Computed values

We ran r2SCAN on Ti₂MoGa (P4/mmm) and found that its Ti 3d orbital occupancy per atom is 2.8, its normalized first moment of the occupied Ti 3d projected density of states about EF is -1.55 eV, its Mo 4d orbital occupancy per atom is 5.4, its normalized first moment of the occupied Mo 4d projected density of states about EF is -1.78 eV, its Ga 4s orbital occupancy per atom is 1.2 and its normalized first moment of the occupied Ga 4s projected density of states about EF is -6.72 eV.